Simulation summary

GeSiC [P3m1, #156] by GFN1-xTB (tight binding) -> density of electronic states g(E) within roughly 0.2 eV on either side of the Fermi level 0.184 states/eV per atom
PtNiCu2Al4 [Pmmm] by PBEsol -> density of electronic states g(E) within roughly 0.2 eV on either side of the Fermi level 0.235 states/eV per atom, GH 62.80 GPa, isotropic Young's modulus in the Voigt–Reuss–Hill (VRH) scheme 166.3 GPa, Poisson's ratio νH in the Hill approximation 0.324, longitudinal sound velocity vl (polycrystalline) 5.556 km s⁻¹, S-wave velocity of the polycrystalline material 2.833 km s⁻¹
SrScZn4 [Pmmm, #47] by PBEsol+SOC -> density of electronic states g(E) within roughly 0.2 eV on either side of the Fermi level 0.592 states/eV per atom
HfNbC2 [R-3m, #166], (11-20) in-plane biaxial strain of +1% by LDA (remark: doubtful: the average over energy may be far from the value at the Fermi level itself, and can even change the other way) -> density of electronic states g(E) within roughly 0.2 eV on either side of the Fermi level 0.316 states/eV per atom